DFT results

Al2 Cu2 Ni1 Pt1 Ti2 [P-4m2] / LDA (remark: doubtful: the average over energy may be far from the value at the Fermi level itself, and can even change the other way) / density of states within about 0.2 eV of the Fermi energy: 0.466 states/eV per atom
W2Rh2CuAl3 [P4mm], on the lattice of W2Ag2CuAl3 / HSE12s+SOC / density of states within about 0.2 eV of the Fermi energy: 0.408 states/eV per atom
MgGa3 [Pm-3m] / AM05 / density of states within about 0.2 eV of the Fermi energy: 0.355 states/eV per atom
C3 Hf1 Mo1 Ti1 [Imm2] / HSE12s / density of states within about 0.2 eV of the Fermi energy: 0.265 states/eV per atom
Ag1 Si1 Y1 [P6_3mc], in the unit cell of YAgGe / HSEsol / density of states within about 0.2 eV of the Fermi energy: 0.101 states/eV per atom
C2 Ge1 Sn1 Ta2 [I-4m2] / HSE06 / density of states within about 0.2 eV of the Fermi energy: 0.570 states/eV per atom
As1 Pd1 Y1 [P6_3mc] / WC / density of states within about 0.2 eV of the Fermi energy: 0.168 states/eV per atom
As1 Hf1 La1 [P4/nmm] / PBEsol / density of states within about 0.2 eV of the Fermi energy: 0.687 states/eV per atom / shear modulus (VRH average): 33.98 GPa / Young's modulus (Voigt–Reuss–Hill average): 90.12 GPa / second-order elastic constant C11: 126.3 GPa / second-order elastic constant C12: 85.32 GPa / second-order elastic constant C13: 54.07 GPa
Al1 Bi1 Nb6 [Pm-3], in the unit cell of Nb6InBi / PBEsol+SOC / density of states within about 0.2 eV of the Fermi energy: 1.351 states/eV per atom
Nb2 P4 Ta1 W1 [Fmm2], in the unit cell of TaWMo2P4 / r²SCAN / density of states within about 0.2 eV of the Fermi energy: 0.281 states/eV per atom
Cd1 Pb1 Sn1 Te3 [P3m1] / r2SCAN+SOC / density of states within about 0.2 eV of the Fermi energy: 0.038 states/eV per atom
Sc4SiSe3 [I4/mmm], -2% uniaxial strain along [100] / PBEsol / density of states within about 0.2 eV of the Fermi energy: 0.393 states/eV per atom / E_strained − E_unstrained: 5.545 meV/atom / uniaxial stress (+ tensile, − compressive): -4.743 GPa
As2 B4 In1 N3 [R3m] / vdW-DF2 / density of states within about 0.2 eV of the Fermi energy: 0.071 states/eV per atom
Au2 Lu1 Rh1 [P4/mmm] / HSE06 / density of states within about 0.2 eV of the Fermi energy: 0.117 states/eV per atom / shear modulus (VRH average): 49.30 GPa / Young's modulus (Voigt–Reuss–Hill average): 133.0 GPa / second-order elastic constant C11: 212.8 GPa / second-order elastic constant C12: 114.6 GPa / second-order elastic constant C13: 112.3 GPa
C1 Sc3 Zn1 [P6_3/m] / WC / density of states within about 0.2 eV of the Fermi energy: 0.755 states/eV per atom
Al3 Ni1 Pt1 Rh1 [P3m1], under biaxial strain of -4.5% in the (0001) plane / BEEF-vdW / density of states within about 0.2 eV of the Fermi energy: 0.511 states/eV per atom / E_strained − E_unstrained: 61.57 meV/atom / direction-averaged in-plane stress σ_ip (positive for tension): -15.93 GPa
Ag1 Al5 [P-62m] / PBEsol / density of states within about 0.2 eV of the Fermi energy: 0.410 states/eV per atom / direction-averaged ω_p: 9.820 eV / intraband plasma frequency ω_p (E ∥ ab): 9.158 eV / intraband plasma frequency ω_p (E ∥ c): 11.03 eV / directionally averaged resistivity–mean free path product: 6.494 10⁻¹⁶ Ω m² / bulk resistivity × MFP, basal plane: 7.268 10⁻¹⁶ Ω m²
Al1 Co4 Nb1 [F-43m], uniaxial strain ε = +0.75% along [001] / LDA / density of states within about 0.2 eV of the Fermi energy: 1.172 states/eV per atom / E_strained − E_unstrained: 0.440 meV/atom / uniaxial stress (+ tensile, − compressive): 1.662 GPa
Ga1 Pt2 Ti3 [P4/mmm] / HSEsol / density of states within about 0.2 eV of the Fermi energy: 0.710 states/eV per atom / shear modulus (VRH average): 82.79 GPa / Young's modulus (Voigt–Reuss–Hill average): 217.4 GPa / second-order elastic constant C11: 275.2 GPa / second-order elastic constant C12: 175.5 GPa / second-order elastic constant C13: 133.7 GPa
Cu1 Hg1 Se2 [P3m1] / r²SCAN / density of states within about 0.2 eV of the Fermi energy: 0.585 states/eV per atom
Ag1 Nb8 [I4/mmm], under biaxial strain of -0.5% in the (001) plane / PBEsol / density of states within about 0.2 eV of the Fermi energy: 0.948 states/eV per atom / E_strained − E_unstrained: 0.657 meV/atom / direction-averaged in-plane stress σ_ip (positive for tension): -1.288 GPa
C1 N3 Nb1 Ti3 [P4mm] / optB88-vdW / density of states within about 0.2 eV of the Fermi energy: 0.423 states/eV per atom
K2 O6 Ru1 Sc1 [Fm-3m] / r²SCAN / density of states within about 0.2 eV of the Fermi energy: 0.380 states/eV per atom / shear modulus (VRH average): 88.23 GPa / Young's modulus (Voigt–Reuss–Hill average): 220.0 GPa / second-order elastic constant C11: 298.8 GPa / second-order elastic constant C12: 67.77 GPa / second-order elastic constant C44: 73.61 GPa
Cd2 Mg1 Sn1 [P4/mmm] / r²SCAN / density of states within about 0.2 eV of the Fermi energy: 0.351 states/eV per atom / direction-averaged ω_p: 8.747 eV / intraband plasma frequency ω_p (E ∥ ab): 8.435 eV / intraband plasma frequency ω_p (E ∥ c): 9.339 eV / directionally averaged resistivity–mean free path product: 9.120 10⁻¹⁶ Ω m² / bulk resistivity × MFP, basal plane: 9.787 10⁻¹⁶ Ω m²